Task: estimate the HSE06 ΔSCF on r2SCAN+rVV10 geometries result for a C atom (in C5H8O2; bonded to O and 2 C, and to C of the surface) of reacted acetylacetone (enol) (turned into C6H11O2 (with CH3 from the slab, on Si)) on amorphous SiO₂ terminated with 2.1 OSiMe3 and 2.1 OH per nm² (surface coverage 0.69 nm⁻²) (remark: its lab check passed, but had no case like this; one small patch, and a learned potential made the glass; the surface is metastable, as it has a lower form; other products may be lower).
Answer: C 1s BE (vs. E_vac of the adsorbate-free surface, one-point calibration to experiment) 291.58 eV

Q: What does transition-state theory with Eckart tunneling on ωB97M-V//ωB97X-D3(BJ) give for the gas-phase proton-transfer reaction WBr₃I₂ + HI → WBr₂I₃ + HBr (remark: this method missed its lab check on rates; strong spin-orbit coupling is left out)?
A: The log10 of the bimolecular rate constant in cm³/(molecule·s) at 100 °C (high-pressure limit) is -18.1, the log10 of the bimolecular rate constant in cm³/(molecule·s) at 200 °C (high-pressure limit) is -17.2, the log10 of the bimolecular rate constant in cm³/(molecule·s) at 300 °C (high-pressure limit) is -16.6 and the log10 of the bimolecular rate constant in cm³/(molecule·s) at 400 °C (high-pressure limit) is -16.2.

Task: estimate the hybrid DFT (HSE06) result for a vacancy–P defect pair (Va(Si)–P(Si)) in 3C-carborundum (space group No. 216) (3C polytype, charge -1, spin 1, about Cs symmetry, nucleus: C with 3 Si at 1.82 to 1.83 Å, with the most spin, mean of 2 alike).
Answer: isotropic ¹³C hyperfine coupling constant 66.9 MHz, anisotropic ¹³C HFC A_aniso (A∥ = A_iso + 2A_aniso) 23.8 MHz, ∫(ρ↑ − ρ↓) dV over the atom's Voronoi cell 0.546 electrons, s-projected spin magnetization within the atom's PAW sphere 0.028 electrons and N_p↑ − N_p↓ in the atom's PAW sphere 0.275 electrons

Task: estimate the r2SCAN-D4//ωB97X-D3(BJ) result for the gas-phase dissociative ionization e⁻ + SiCl2(NMe2)2 → SiCl2(NMe2) + NMe2⁺ (rearranged) + 2 e⁻ (remark: not checked against measurements).
Answer: thermochemical onset at 0 K 9.78 eV

Q: What does r2SCAN+rVV10 give for a Si atom (in Cl3Si; bonded to 3 Cl, and to Si of the surface) of the adsorbed product of the step Si-H* + SiCl4 → Si-SiCl3* + HCl on Si₀.₅Ge₀.₅(100)(2×1) surface with one hydrogen atom bonded to each end of every dimer (surface coverage 0.82 nm⁻²) (remark: one random arrangement of the alloy; the product may have lower forms)?
A: The Si–Cl bond length is 2.05 angstrom, the Si–Si bond distance to the substrate surface is 2.32 angstrom and the height above the topmost non-hydrogen atom of the adsorbate-free surface is 2.2 angstrom.

Task: estimate the optB86b-vdW on r2SCAN geometries result for Mg diffusing interstitially in trigonal tantalum heminitride (space group No. 162) (remark: not checked against measurements).
Answer: barrier to migration parallel to the (001) plane 1.08 eV, migration barrier in all three dimensions 1.28 eV and dissolution energy of Mg at the rate-limiting saddle point (reference: bulk magnesium) 8.93 eV

Task: estimate the BEEF-vdW on rev-vdW-DF2 geometries result for an ordered monolayer of the amine C4H11N (R-NH2 → RNH2*, R = butyl) on pristine Au(111) (coverage 3.92 molecules nm⁻², 2 per surface cell) (remark: this kind of calculation missed its lab check; such changes were mostly too negative; without the herringbone reconstruction; not every molecule is bonded to the surface).
Answer: WF shift vs. uncoated substrate -1.75 eV

Q: What does DFT (r2SCAN) give for a C–Te defect pair (Cᵢ–Te(Si)) in elemental silicon (spin state with total moment 1 μB for defect charge +1 and 0 μB for defect charge 0) (remark: from an extrapolated curve; such barriers missed their lab check, and real ones can be far lower)?
A: The hole capture barrier E_b (classical, CCD, initial charge state q = 0) is 0.25 eV.

Q: What does r2SCAN+rVV10 give for Nb5/Rh(111) (unreacted on the surface) (remark: this method missed its lab check; the program warned about an electronic state; the slab's magnetism may be an artefact)?
A: The energy change on going from the flat-lying to the heaped or upright form is 1.29 eV.

Q: What does LC-ωPBE-D3(BJ)/SMD//B3LYP-D4 give for Si–N bond rupture upon H₃PO₄ attack on the silicon nitride model compound Si(NH₂)₂F-NHSiH₃ in aqueous media (6 added explicit waters, c(etchant) = 1 mol/L, along the associative path) (remark: this method missed its lab check; in ωB97M-V/SMD it lies below a neighboring minimum, so is no barrier from that side)?
A: The ΔG (separated reactants → TS5, H transfer, T = 25 °C) is -75.5 kJ mol⁻¹.

Task: estimate the HSE06 on r2SCAN geometries result for a Ga atom (bonded to 4 O; 3.83 Å from the defect) at an O vacancy (charge 0; the missing O was bonded to 1 In and 2 Zn; nearest metals Zn at 1.6 Å, Zn at 1.6 Å, In at 2.1 Å, Zn at 2.8 Å and In at 3.0 Å) in amorphous mixed oxide of indium, gallium and zinc in the atomic proportions 1:1:2 (remark: such values missed their lab check; a learned potential made the glass).
Answer: gallium-71 quadrupolar coupling C_Q -19.6 MHz

Task: estimate the transition-state theory with Eckart tunneling on ωB97M-V//ωB97X-D3(BJ) result for the gas-phase ligand-exchange reaction RuHCl(CO)₃ + SiH₄ → RuH₂(CO)₃ + SiH₃Cl (remark: not checked against measurements; overstated, as the saddle lies below the reactants).
Answer: log10 P_rxn (per collision, T = 100 °C, high-pressure limit) -5.4, log10 P_rxn (per collision, T = 200 °C, high-pressure limit) -5.2, log10 P_rxn (per collision, T = 300 °C, high-pressure limit) -5.1 and log10 P_rxn (per collision, T = 400 °C, high-pressure limit) -5.0